Calculated properties

DFT-PBE gives a Se atom occupying a N lattice site (next to 1 In, 3 Sc and 2 Y) in tetragonal InSc₂YN₄ [I4̄m2] (1 in every 16 substituted) a substitution energy of 2.58 eV.
rev-vdW-DF2 gives a Cl atom occupying a S lattice site (site 1 of 2) in rhombohedral Ga₂SeS [R3m] (1 in every 8 substituted) a substitution energy of 0.92 eV.